Calculated properties

ZnO (zinc oxide), vacancy–aluminum defect pair (V_Zn–Al_Zn), charge +1, spin 1, about Cs symmetry, nucleus: Zn with 4 O at 1.94 to 2.00 Å, 2.0 Å from the atom with the most spin, mean of 2 alike, the higher in isotropic coupling's size of 2 such by PBEsol on HSE06 geometries -> ⁶⁷Zn quadrupolar coupling constant CQ 11.5 MHz, spin-up minus spin-down electron count in the atom's Voronoi cell 0.018 electrons